HSE06 hybrid DFT run on cubic Cs3SeO4F (P-43m) finished: softest optical mode frequency at q = 0 (negative if unstable) = 28.16 cm⁻¹
GGA-PBEsol run on orthorhombic Ag2HgSnS2Se2 (Fmm2), biaxial ε_∥ = +2.4%, (001) plane finished: volume per atom = 25.8 Å^3/atom
HLE16 run on monoclinic CsAgAu2Se2 (C2/m) finished: orientationally averaged electronic relative permittivity ε_r,∞ = 3.732, mean long-wavelength refractive index = 1.932
HSE06 hybrid DFT run on NaLa2FeO6 (R-3) finished: theoretical density = 6.125 g/cm^3, mean nearest-neighbour (NN) spacing = 1.987 Å, lattice parameter a = 5.684 Å, c-axis lattice parameter = 13.15 Å, average distance from the Na site to its 6 nearest neighbors = 2.220 Å
r2SCAN meta-GGA run on Ni3In (P63/mmc), +1.5% biaxial strain in the (11-20) plane finished: electronic density of states near the Fermi level (within about 0.2 eV) = 0.877 states/eV per atom, electron spin polarization in an energy window around E_F = -60.00 %, largest local spin magnetic moment μ_spin = 0.343 μB, total energy per atom referenced to zero strain = 4.897 meV atom⁻¹, average of the two in-plane principal stresses (tension taken as positive) = 4.019 GPa
HSE06 hybrid DFT run on tetragonal NbAg4 (I4/m), biaxial ε_∥ = -1%, (001) plane finished: volume per atom = 17.3 Å^3/atom
GFN1-xTB (tight binding) run on GeSi7 (P-4m2), +3% biaxial strain in the (001) plane finished: volume per atom = 22.9 Å^3/atom
r2SCAN+D4 run on CaAl2B2O7 (R32), at 8 GPa finished: calculated bandgap energy = 5.60 eV
r2SCAN meta-GGA run on ZrTa2Mo6 (P-31m) (remark: doubtful: the average over energy may be far from the value at the Fermi level itself, and can even change the other way) finished: electronic density of states near the Fermi level (within about 0.2 eV) = 0.619 states/eV per atom
r2SCAN meta-GGA run on trigonal CaCoPtO6 (P312) finished: volume per atom = 12.0 Å^3/atom
LDA (VWN) run on FePt2In (P4/mmm) (remark: not the ground state) finished: net magnetic moment μ = 0.82 Bohr magnetons per atom
optB88-vdW run on rhombohedral InGeSbSe4 (R3m) finished: volume per atom = 26.6 Å^3/atom
rVV10 run on trigonal Pb2GeSSe5 (P3m1) finished: enthalpy of formation = -0.09 eV per atom
HSE06 hybrid DFT run on tetragonal AlBAs2 (P-4m2), biaxial ε_∥ = +1.5%, (001) plane finished: volume per atom = 18.3 Å^3/atom
GFN1-xTB (tight binding) run on Si3Ge2Sn (I-4m2), +1.2% uniaxial strain along [001] finished: volume per atom = 24.2 Å^3/atom
PET-MAD-S 1.6 (machine-learned potential) run on tetragonal Ga2Te5 (I4/m), +2.4% biaxial strain parallel to (001), zero out-of-plane strain finished: total energy per atom referenced to zero strain = 4.064 meV atom⁻¹, average of the two in-plane principal stresses (tension taken as positive) = 0.765 GPa